DFT-LDA run on fluorite-type CoSi₂, -3% uniaxial strain along [111], other dimensions held finished: density of electronic states g(E) within roughly 0.2 eV on either side of the Fermi level = 0.325 states/eV per atom, mean carrier speed at the Fermi energy = 7.637 10⁵ m/s, strain energy Es = 12.51 meV/atom, tension-positive uniaxial stress = -11.04 GPa
AM05 run on MgH₄O₂BrCl (space group Cm, no. 8) finished: average ε∞ = 2.553, zero-frequency electronic refractive index (directional average) = 1.598
HSE06 hybrid DFT run on RbAgTe (space group P-6m2), on the lattice of CsAgTe finished: theoretical direct band gap = 1.122 eV
DFT-LDA run on ordered In₀.₇₅Ga₀.₂₅P₀.₇₅As₀.₂₅ (space group R3m, no. 160) (remark: doubtful: the gap is so narrow that the bands may be crossed or inverted) finished: theoretical direct band gap = 0.048 eV
DFT (PBEsol) run on TaZn₃ (space group Pm-3m, no. 221) finished: electron-phonon coupling strength λ = 0.189, mean free path le of conduction electrons at room temperature = 14.61 nm
r²SCAN+SOC run on TiNbGeC (space group P6₃mc, no. 186) finished: density of electronic states g(E) within roughly 0.2 eV on either side of the Fermi level = 0.504 states/eV per atom
r²SCAN+rVV10 run on MgSc₃O (space group Pm-3m, no. 221) finished: ΔHf = -1.37 eV/atom
DFT-LDA run on ordered Ga₀.₇₅Al₀.₂₅As₀.₂₅Sb₀.₅P₀.₂₅ (space group Pm, no. 6) (remark: doubtful) finished: conduction-band effective mass = 0.15 m0